We ran r2SCAN+rVV10 on the tetragonal germanium dioxide (110)/titanium dioxide (100) (P4_2/mnm) interface, coincidence cell 4 and found that its work of separation is 0.478 J/m², its shortest distance across is 2.28 Å and its interface dipole is -0.777 eV.
We ran r2SCAN+rVV10 on F-43m GaP(110) on Pnma GdGaO3(001) and found that its work of separation is 1.55 J/m², its shortest distance across is 1.98 Å and its interface dipole is 1.07 eV.
We ran r2SCAN+rVV10 on the rutile ruthenium dioxide (100)/tetragonal RbAgO(101) interface (remark: this method failed a lab check: work of separation) and found that its work of separation is 0.404 J/m².
We ran r2SCAN+rVV10 on the monoclinic zirconia(11-1)/orthorhombic Li2PdO2(001) interface and found that its work of separation is 1.46 J/m², its shortest distance across is 1.85 Å and its interface dipole is 1.52 eV.
We ran r2SCAN+rVV10 on Fm-3m Au(111) on I4/m Ba2CaWO6(101), fit 3 (remark: this method failed a lab check: work of separation) and found that its work of separation is 0.607 J/m².
We ran r2SCAN+rVV10 on Pm-3m Ti3AlC(110) on R-3c Al2O3(0001) (remark: this method failed a lab check: work of separation) and found that its work of separation is 3.27 J/m².
We ran r2SCAN+rVV10 on P-3m1 CaZn2As2(0001) on P63mc CdSe(10-10) and found that its work of separation is 0.819 J/m², its shortest distance across is 2.44 Å and its interface dipole is -0.576 eV.
We ran r2SCAN+rVV10 on the bcc sodium(110)/orthorhombic dinickel germanide (001) interface and found that its work of separation is 1.62 J/m², its shortest distance across is 2.73 Å and its contact potential is -1.89 eV.